Simulation summary

Crystal  Symmetry  System  Theory  Remark  Result
MoS2  -  sheet, -2% uniaxial strain along a shortest lattice vector  GFN1-xTB (tight binding)  -  ΔE vs. the undeformed cell 3.220 meV per atom; uniaxial membrane stress (negative in compression) -1.705 N/m
rhombohedral BiSb3Se6  R3m  +2.25% shear strain between [1-100] and [0001]  PBE+D3(BJ)  -  ΔE vs. the undeformed cell 1.350 meV per atom; shear stress component 0.733 GPa
orthorhombic ordered Hf0.25Ti0.75Si  Pmmm  +3% biaxial strain in the (001) plane  SevenNet-l3i5 (machine-learned potential)  -  ΔE vs. the undeformed cell 7.591 meV per atom; avg. in-plane stress (+ = tension) 2.435 GPa
orthorhombic cadmium zinc tin oxide (CdZnSn4O10)  Amm2  +2% biaxial strain in the (010) plane  r²SCAN  doubtful  ΔE vs. the undeformed cell 7.871 meV per atom
rhombohedral aluminum gallium oxide (AlGaO3)  R3c  +1% uniaxial strain along [0001], other dimensions held  MACE-MPA-0+D3(BJ) (machine-learned potential)  -  ΔE vs. the undeformed cell 1.044 meV per atom; uniaxial stress σ (positive in tension) 3.635 GPa
Cu2ZnGeTe4  I-4  -1.6% biaxial strain in the (001) plane  r²SCAN  -  ΔE vs. the undeformed cell 3.381 meV per atom; avg. in-plane stress (+ = tension) -1.259 GPa
orthorhombic Ta2W3 intermetallic  Fmmm  +2% uniaxial strain along [100], other dimensions held  PET-OMat-S (machine-learned potential)  -  ΔE vs. the undeformed cell 7.825 meV per atom; uniaxial stress σ (positive in tension) 7.262 GPa
tetragonal ordered In0.5Al0.5P  P-4m2  +0.5% biaxial strain in the (001) plane  CHGNet 0.3.0+D3(BJ) (machine-learned potential)  -  ΔE vs. the undeformed cell 0.186 meV per atom; avg. in-plane stress (+ = tension) 0.229 GPa
CaAgGe  P-62m  +1% biaxial strain in the (0001) plane  SevenNet-l3i5 (machine-learned potential)  -  ΔE vs. the undeformed cell 0.789 meV per atom; avg. in-plane stress (+ = tension) 0.561 GPa
wurtzite InSb  P63mc  -1.5% biaxial strain in the (0001) plane  r2SCAN+rVV10  -  ΔE vs. the undeformed cell 5.049 meV per atom; avg. in-plane stress (+ = tension) -1.565 GPa
BaSrHf2O6  Fm-3m  -3% biaxial strain in the (001) plane  GGA-PBEsol  -  ΔE vs. the undeformed cell 35.88 meV per atom; avg. in-plane stress (+ = tension) -14.23 GPa
rhombohedral Cd3SSe2  R3  +3% biaxial strain in the (0001) plane, other dimensions held  r²SCAN  doubtful  ΔE vs. the undeformed cell 16.50 meV per atom
orthorhombic LiCs2SbBr6  Amm2  +1.5% shear strain between [001] and [100]  PET-MAD-S 1.6 (machine-learned potential)  -  ΔE vs. the undeformed cell 0.098 meV per atom; shear stress component 0.099 GPa
Ca2NI  R-3m  -2% uniaxial strain along [11-20]  PBEsol+D3(BJ)  -  ΔE vs. the undeformed cell 3.288 meV per atom; uniaxial stress σ (positive in tension) -2.526 GPa
α-quartz germania  -  +0.75% uniaxial strain along [1-100]  SevenNet-0 (machine-learned potential)  -  ΔE vs. the undeformed cell 0.119 meV per atom; uniaxial stress σ (positive in tension) 0.353 GPa
orthorhombic calcium strontium titanium oxide (CaSrTi2O6)  Pmm2  -1% biaxial strain in the (001) plane  GGA-PBE  -  ΔE vs. the undeformed cell 1.334 meV per atom; avg. in-plane stress (+ = tension) -1.535 GPa
trigonal lanthanum yttrium oxide (La3YO6)  P3m1  -0.5% biaxial strain in the (0001) plane  PET-MAD-S 1.6 (machine-learned potential)  -  ΔE vs. the undeformed cell 0.629 meV per atom; avg. in-plane stress (+ = tension) -1.281 GPa
orthorhombic ordered Sn0.5Ge0.25Si0.25  Pmm2  -2% biaxial strain in the (001) plane  GGA-PBE  -  ΔE vs. the undeformed cell 6.665 meV per atom; avg. in-plane stress (+ = tension) -1.864 GPa
Ba2SrTi3O9  Cmmm  +1.2% uniaxial strain along [100]  SevenNet-l3i5 (machine-learned potential)  -  ΔE vs. the undeformed cell 1.432 meV per atom; uniaxial stress σ (positive in tension) 2.966 GPa
hexagonal Sc3In2Ga3 intermetallic  P-6m2  -1% uniaxial strain along [0001]  CHGNet 0.3.0 (machine-learned potential)  -  ΔE vs. the undeformed cell 0.394 meV per atom; uniaxial stress σ (positive in tension) -0.582 GPa
monoclinic cadmium metastannate  C2/m  -0.8% biaxial strain in the (100) plane  MACE-MPA-0 (machine-learned potential)  -  ΔE vs. the undeformed cell 0.760 meV per atom; avg. in-plane stress (+ = tension) -1.105 GPa
Li4ZrTiSi2O10  P4mm  -1.2% biaxial strain in the (001) plane  PET-OMat-S (machine-learned potential)  -  ΔE vs. the undeformed cell 1.817 meV per atom; avg. in-plane stress (+ = tension) -2.272 GPa
monoclinic Ag2PdSn intermetallic  Pm  +0.8% uniaxial strain along [100]  MACE-MPA-0 (machine-learned potential)  -  ΔE vs. the undeformed cell 0.185 meV per atom; uniaxial stress σ (positive in tension) 0.406 GPa
K2NiF4-type dicalcium silicate  I4/mmm  -1% biaxial strain in the (110) plane  rigid-ion Morse (force field)  -  ΔE vs. the undeformed cell 2.852 meV per atom; avg. in-plane stress (+ = tension) -4.239 GPa
CuPt-ordered Ga2PAs  R3m  -1.5% uniaxial strain along [0001]  GGA-PBE  -  ΔE vs. the undeformed cell 2.252 meV per atom; uniaxial stress σ (positive in tension) -2.066 GPa
orthorhombic ordered Cd0.25Zn0.75Se  Pmm2  +1.2% biaxial strain in the (100) plane  SevenNet-0 (machine-learned potential)  -  ΔE vs. the undeformed cell 2.011 meV per atom; avg. in-plane stress (+ = tension) 1.062 GPa
monoclinic Zn4Cd2S3Te3  Cm  +1% biaxial strain in the (001) plane  r²SCAN  -  ΔE vs. the undeformed cell 1.178 meV per atom; avg. in-plane stress (+ = tension) 0.747 GPa
monoclinic ordered NiGe0.375Si0.625  Pm  -2.25% biaxial strain in the (001) plane  r²SCAN  doubtful  ΔE vs. the undeformed cell 12.66 meV per atom
SnSiO4  Cmmm  -1% uniaxial strain along [001]  PET-OMat-S (machine-learned potential)  -  ΔE vs. the undeformed cell 1.089 meV per atom; uniaxial stress σ (positive in tension) -3.463 GPa
hexagonal In4O4SeS  P-6m2  +1% biaxial strain in the (0001) plane  SevenNet-0 (machine-learned potential)  -  ΔE vs. the undeformed cell 1.595 meV per atom; avg. in-plane stress (+ = tension) 1.595 GPa
In8As5Sb3  Pm  +3% biaxial strain in the (100) plane  GGA-PBE  -  ΔE vs. the undeformed cell 14.58 meV per atom; avg. in-plane stress (+ = tension) 2.351 GPa
cubic perovskite cesium magnesium fluoride  -  +0.8% biaxial strain in the (001) plane  PET-MAD-S 1.6 (machine-learned potential)  -  ΔE vs. the undeformed cell 0.667 meV per atom; avg. in-plane stress (+ = tension) 0.899 GPa